Calculated properties

Task: estimate the RPBE//r2SCAN+rVV10 result for the reaction BuPO3H2 → C4H10O3P* + H* (by C-H scission; BuPO3H2 = butylphosphonic acid) on bare C54-TiSi2(001) (1.57 nm² cell) (remark: not checked against measurements; other bonds change too; the slab has a lower form).
Answer: E(adsorbed products) − E(separated reactants) 0.24 eV

Task: estimate the RPBE//rev-vdW-DF2 result for the splitting of surface-bound CH3Cl into surface-bound CH3 and one chlorine adatom on the (001) face of beta-Mo2N terminated by molybdenum and nitrogen (remark: not checked against measurements).
Answer: reaction energy with each species adsorbed separately -1.55 eV

Q: What does HSE06-D3(BJ)//r2SCAN+rVV10 with a ωB97M-V cluster correction give for the etch step (*O)3Si(CH3) + HF(g) + HF(g) → (*O)2SiF(CH3) + *OH + HF(g) (HF breaking the Si-O back bond, with a second HF as the proton's relay) on SiO2 (amorphous, Si-CH3 coverage 4.1 nm⁻²) (Si center with bond distances of 1.62, 1.64 and 1.67 Å to O and 1.85 Å to C before reaction, 1.62 Å bond cleaved, 1.45 nm² simulation cell) (remark: not checked against measurements; may include the release of crowding strain; one patch of a glass that a learned potential made; one site of one small amorphous model)?
A: The net energy change from isolated reactants to isolated products is -0.11 eV and the ΔE (separated reactants → adsorbed products) is -0.45 eV.

Q: What does RPBE//r2SCAN+rVV10 give for the etch step SF4(g) → F (on 1 Si) + SF3 (on 2 N), with the surface's N-Si and N-Si parted (SF4 breaking its S-F bond) on clean β-Si3N4(10-10) surface (supercell cross-section 1.32 nm²) (remark: not checked against measurements)?
A: The product energy relative to the separated reactants is -3.23 eV.

Q: What does r2SCAN+rVV10//rev-vdW-DF2 give for the reaction MoH2(EtCp)2* + H* → MoH(EtCp)2* + H2* on Mo(110) (remark: this method puts whole depositions too far uphill)?
A: The reaction energy with each species adsorbed separately is 0.85 eV.

Q: What does r2SCAN+rVV10 give for the reaction [CHO2]* + HfCl4 → Cl* + [CHO2]HfCl3* at a full inhibitor layer of HCOOH (bound by HCOOH + OH* → CHO2* + H2O; 6.7 per nm²), less one molecule per cell, on amorphous HfO2 surface with an OH density of 6.7 nm⁻² (simulation cell cross-section 1.19 nm²) (remark: not checked against measurements; in the adsorbed product the ligand only bridges to the surface; one patch of a glass that a learned potential made; other bonds change too)?
A: The E(adsorbed products) − E(separated reactants) is -1.34 eV.

Task: estimate the r2SCAN+rVV10 result for the reaction Ge2H6 → GeH2(GeH3)* + H* on Ge(100)-(2×1), with one H on each dimer atom (1.28 nm² cell) (remark: not checked against measurements).
Answer: E(adsorbed products) − E(separated reactants) -0.44 eV

Task: estimate the rev-vdW-DF2 result for the reaction NH3* → NH2* + H* on Ru(0001) precovered with 1.9 acac per nm² (1.59 nm² cell, acac: acetylacetonate) (remark: not checked against measurements).
Answer: reaction energy with each species adsorbed separately 0.31 eV

Task: estimate the rev-vdW-DF2 result for RuCl2(CO)(ads) → RuCl2(ads) + CO(ads) on RuAl(100) with Al termination (remark: this method puts whole depositions too far uphill).
Answer: reaction energy with each species adsorbed separately 1.60 eV

Task: estimate the RPBE//rev-vdW-DF2 result for the dissociation of adsorbed BN into adsorbed B and N on Si-terminated TaSi2(10-12) (remark: not checked against measurements; the surface itself rearranges).
Answer: reaction energy with each species adsorbed separately -0.13 eV

Task: estimate the optB88-vdW//r2SCAN+rVV10 result for the reaction [C2H5O]* + Ru(EtCp)2 → EtCp* + [C2H5O]Ru(EtCp) (Ru(EtCp)2 = bis(ethylcyclopentadienyl)ruthenium) at a full inhibitor layer of ethanol (bound by EtOH → C2H5O* + ½ H2; 4.7 per nm²) on pristine Cu(111) (simulation cell cross-section 1.48 nm²) (remark: not checked against measurements).
Answer: E(separated products) − E(separated reactants) 2.07 eV

Q: What does RPBE//r2SCAN+rVV10 give for the etch step (*Si)SiF3 → *SiF + SiF2(g) (SiF2 leaving; once the site has reacted with 2 F2) on Si(111) with one F bonded to every outermost Si atom (1.15 nm^2 surface supercell) (remark: r2SCAN+rVV10 missed its lab check on desorption; an adsorbed atom starts beneath the surface)?
A: The net reaction energy after product desorption is 0.94 eV and the desorption energy (E_des) of the gas-phase product is -0.22 eV.

Task: estimate the optB88-vdW//rev-vdW-DF2 result for the reaction Co(C2H5)Cl* → CoCl* + C2H5* on Co(0001) (remark: this method puts whole depositions too far uphill).
Answer: reaction energy with each species adsorbed separately 0.24 eV

Q: What does r2SCAN+rVV10//rev-vdW-DF2 give for *HCOO → *CO2 + *H over Rh(211) (remark: not checked against measurements; the slab's lower magnetic state isn't used)?
A: The reaction energy with each species adsorbed separately is -0.17 eV.

Task: estimate the r2SCAN+rVV10//rev-vdW-DF2 result for Ta(C2H5)I4(ads) → TaI4(ads) + C2H5(ads) on Al3Ta(110) with Al termination (remark: this method puts whole depositions too far uphill).
Answer: reaction energy with each species adsorbed separately -1.01 eV

Q: What does r2SCAN+rVV10//rev-vdW-DF2 give for the reaction H2* → 2 H* on Al/Ni-terminated NiAl(110) precovered with 8.5 O per nm² (cell cross-section 0.94 nm^2) (remark: not checked against measurements)?
A: The reaction energy with each species adsorbed separately is -0.12 eV.

Q: What does rev-vdW-DF2 give for the reaction MoO2Cl2* → MoO2Cl* + Cl* on Mo/Si-terminated tetragonal MoSi2(110) (remark: this method puts whole depositions too far uphill)?
A: The reaction energy with each species adsorbed separately is 0.06 eV.

Task: estimate the r2SCAN on r2SCAN+rVV10 geometries result for the reaction Si-O + H2O → Si-OH + H-O of one molecule with one Si-O bond in non-crystalline MgSiO3 (for one representative 1.62 Å Si–O bond, attacked Si coordinated by 4 O, leaving O by 2 Si, Si–O–Si angle 122°) (remark: the same calculation in r2SCAN+rVV10 missed its lab check on reaction energies; a learned potential made the glass; other bonds change too; the search is unsure in glasses with a metal; the attacked bond doesn't fully break).
Answer: energy of the product minus that of the free molecule plus the empty glass 0.94 eV

Q: What does rev-vdW-DF2 give for the reaction TaCpN(CO)* → TaCpN* + CO* on N-terminated ε-TaN(10-11) (remark: this method puts whole depositions too far uphill)?
A: The reaction energy with each species adsorbed separately is 0.02 eV.

Task: estimate the r2SCAN+rVV10 result for the etch step (*Ge)2GeCl2 + H(g) → (*Ge)GeHCl2 + *Ge• (H• breaking the Ge-Ge back bond; once the site has reacted with 1 Cl2) on Si0.5Ge0.5(100)-(2×1), with one Cl on each dimer atom (at a site where one Ge atom starts bonded to Cl at 2.14, Cl at 2.25, Ge at 2.43, Ge at 2.53 Å, 1.22 nm² cell) (remark: not checked against measurements; includes the strain of a crowded layer; one random arrangement of the alloy).
Answer: reaction energy relative to the separated reactants -2.24 eV

Q: What does optB88-vdW//rev-vdW-DF2 give for the reaction MoBr2* + H* → MoBr* + HBr* on Si-terminated Mo3Si(110) (remark: this method puts whole depositions too far uphill)?
A: The reaction energy with each species adsorbed separately is 1.25 eV.

Task: estimate the optB88-vdW//rev-vdW-DF2 result for the dissociation of adsorbed SiCl4 into adsorbed SiCl3 and Cl on the Co/Si-terminated CoSi(100) surface (remark: not checked against measurements).
Answer: reaction energy with each species adsorbed separately -1.18 eV

Task: estimate the r2SCAN+rVV10 result for the reaction Zn (adatom) + In (top layer) → Zn (top layer) + In (adatom) (an adatom's exchange into the top layer) on bare InN(10-10) surface (periodic surface cell, 1.61 nm²) (remark: not checked against measurements).
Answer: ΔE_rxn -0.67 eV

Task: estimate the RPBE//rev-vdW-DF2 result for the reaction CH3CCHCH(a) → CH2CCHCH(a) + H(a) on PtSi(011), Si termination, b < a < c axis convention (remark: not checked against measurements).
Answer: reaction energy with each species adsorbed separately -0.23 eV

Task: estimate the RPBE//rev-vdW-DF2 result for the reaction CH3C(C)(CH3)NH2* → CH3C(C)CH3* + NH2* on Ir(111) (remark: not checked against measurements).
Answer: reaction energy with each species adsorbed separately -0.14 eV

Task: estimate the PBE0-D3(BJ) on r2SCAN+rVV10 geometries result for the reaction Hf-O + H2 → Hf-H + H-O of one molecule with one Hf-O bond in non-crystalline HfSiO4 (single reaction site picked for a low TS: breaking bond 2.1 Å, first shell of attacked Hf 5 O, first shell of leaving O 3 Hf, angles to the bond at leaving atom 97° and 108°) (remark: the same calculation in r2SCAN+rVV10 missed its lab check on reaction energies; a learned potential made the glass; the search is unsure in glasses with a metal; the attacked bond doesn't fully break).
Answer: energy of the product minus that of the free molecule plus the empty glass 0.83 eV

Q: What does r2SCAN+rVV10//rev-vdW-DF2 give for the adsorbed-state conversion of Ti(NH3)Br4 into Ti(HBr)(NH2)Br3 on (100)-oriented TiN with nitrogen/titanium surface termination (remark: this method puts whole depositions too far uphill; a bond is so stretched that an adsorbate may be little more than its pieces)?
A: The reaction energy with each species adsorbed separately is 1.49 eV.

Task: estimate the r2SCAN+rVV10 result for the ligand transfer O* + NbF5 → O-NbF4* + F*, which hands F to a top Cu atom (originally bonded to 1 O) on clean Cu2O(111) (1.24 nm^2 surface supercell) (remark: not checked against measurements; other bonds change too).
Answer: energy change of reaction from isolated reactants to product, best site found -2.02 eV

Q: What does rev-vdW-DF2 give for ligand dissociation on Al/Rh-terminated RhAl(110) (*Rh(cyclo[CCHCHCHCH])(CO)2 → *Rh(CO)2 + *cyclo[CCHCHCHCH]) (remark: this method puts whole depositions too far uphill)?
A: The reaction energy with each species adsorbed separately is 0.14 eV.

Task: estimate the ωB97M-V//r2SCAN+rVV10 result for the reaction Cl* + H* → HCl(g) (recombinative desorption) at an adatom and the nearest rest atom (N-H and Ga-Cl) on otherwise H-passivated GaN(0001) slab with the 2×2 N-adatom structure (periodic surface cell, 1.05 nm²) (remark: not checked against measurements).
Answer: reaction energy including product desorption 4.73 eV

Q: What does rev-vdW-DF2//r2SCAN+rVV10 give for the etch step ClF3(g) → Cl (on 1 Si) + 2 F (each on 1 Si) + F (on 2 Ni) (ClF3 breaking its Cl-F bond) on clean Pnma-NiSi(010) (shortest cell edge along b) (1.13 nm^2 surface supercell) (remark: not checked against measurements; the surface is metastable, as it has a lower form)?
A: The reaction energy relative to the separated reactants is -11.04 eV.

Q: What does rev-vdW-DF2//r2SCAN+rVV10 give for the reaction [C4H10O3P]H* + HfCl4 → [C4H10O3P]HfCl3* + HCl at a full inhibitor layer of butylphosphonic acid (bound by BuPO3H2 + OH* → PC4H10O3* + H2O; 3.4 per nm²), less one molecule per cell, on amorphous TiO2 surface with an OH density of 4.1 nm⁻² (simulation cell cross-section 1.46 nm²) (remark: not checked against measurements; one patch of a glass that a learned potential made; the reference layer relaxed to a lower form)?
A: The E(adsorbed products) − E(separated reactants) is -0.64 eV.